Calculated properties

When Sr₂CrTiO₆ [C2/m] is calculated with r²SCAN+U, the nearest-neighbour bond length d(Cr–O) is 1.89 angstrom, the nearest-neighbour bond length d(Ti–O) is 1.94 angstrom and the nearest-neighbour bond length d(Sr–O) is 2.69 angstrom.
We ran r²SCAN+rVV10 on C₁₆H₁₀N₄O₄PbS₂ [P2/c] and found that its nearest-neighbour bond length d(Pb–O) is 2.36 angstrom.
We ran r²SCAN on TaCrGa [Imma] and found that its shortest Cr–Cr distance is 2.46 angstrom, its nearest-neighbour bond length d(Cr–Ga) is 2.51 angstrom and its nearest-neighbour bond length d(Ta–Ga) is 2.92 angstrom.
When K₃NdHo₂Te₆ [C2/m] is calculated with r²SCAN+rVV10, the nearest-neighbour bond length d(Ho–Te) is 3.08 angstrom, the nearest-neighbour bond length d(Nd–Te) is 3.17 angstrom and the nearest-neighbour bond length d(K–Te) is 3.43 angstrom.